crystal & space group & method & result \\
\hline
Ni2VTe3 & #11 & r²SCAN+rVV10 & magnetization M 0.0 μB per atom \\
Y2Ag5 & #72 & r2SCAN & modulus of elasticity in shear 21 GPa; modulus of elasticity 57 GPa \\